HSE06 run on Ag2F5 [C2/c, No. 15] finished: calculated band gap = 0.00 eV
r²SCAN run on Ni3Ti-type HfPt3 finished: calculated band gap with SOC = 0.00 eV
r²SCAN run on Li3CeU2Se6 [C2/m, No. 12] finished: electron density-of-states effective mass = 1.1 m₀, effective density of states in the conduction band at 300 K = 3e+19 cm⁻³, energy of the next same-spin conduction band above the lowest conduction band = 0.23 eV, hole effective mass m_h* = 1.2 m₀, m_dh* = 5.6 m₀, VB effective density of states at 300 K = 3.4e+20 cm⁻³
r²SCAN run on FeAsSe [P21, No. 4] finished: energy above hull (E_hull) = 62 meV per atom, cohesive energy (E_coh) = 3.58 eV atom⁻¹, density = 7.37 g/cc; vs observed: FeAsSe (arsenopyrite type, P21/c): density = 7.24 g/cm³ (298 K, X-ray density)